{"compound": "Zn2Cd3Se4Te", "space_group": "Cm, monoclinic", "system": "(010) surface, 4.3 Å film", "method": "DFT (PBE)", "electron affinity [eV]": 3.66}
{"compound": "stannite SnZnCu2Se4", "system": "O_i[0] defect, 32-atom cell, from the pure elements", "method": "DFT (PBE)", "formation energy [eV]": -0.10}
{"compound": "GeSi2", "space_group": "P-3m1", "system": "C substituting for Ge, 1 in 8", "method": "optB88-vdW", "computed widest gap near the Fermi level [eV]": 0.248, "computed gap between filled and empty levels [eV]": 0.248}
{"compound": "NiAg2Cu2Al5", "space_group": "Cm", "system": "(010) surface, 8.2 Å film", "method": "DFT (r2SCAN)", "remark": "doubtful", "density of states within about 0.2 eV of the Fermi level [states/eV per atom]": 0.308}